Relaxed structures from a DFT study of the gas-phase ligand exchange MoBr4 + SiH(CH3)3 → MoHBr3 + SiBr(CH3)3

They can include metastable forms and fragments. Learned potentials proposed many of the starting structures.

The reactants' complex (4 Br, 3 C, 10 H, 1 Mo and 1 Si atoms, triplet), relaxed in ωB97X-D3(BJ):
19
pbc="F F F"
Mo -0.284 2.486 -0.871
Br 1.479 2.714 0.723
Br -2.517 2.515 -0.043
Br -0.215 4.707 -1.776
Br 0.119 1.284 -2.894
C -0.181 -0.642 2.085
H 0.071 -1.635 2.491
H -1.219 -0.409 2.366
H 0.482 0.1 2.556
Si 0.024 -0.627 0.239
H -0.445 0.762 -0.131
C 1.777 -0.88 -0.309
H 2.458 -0.169 0.18
H 2.091 -1.901 -0.035
H 1.877 -0.772 -1.398
C -1.19 -1.712 -0.656
H -1.004 -2.773 -0.42
H -1.099 -1.58 -1.744
H -2.223 -1.47 -0.362
